DFT results

With DFT-r2SCAN, we obtain for the (010) facet of GeNiPtSi (space group P2<sub>1</sub>/m, no. 11) (7.1 Å film) a surface energy σ of 1.57 J m⁻². Calculations on the (010) facet of Al<sub>5</sub>As<sub>4</sub>GaP<sub>2</sub> (space group Cm, no. 8) (12.0 Å film) with RPBE (remark: doubtful: it includes the strain energy of another functional's geometry) yield a surface energy σ of 0.73 J m⁻².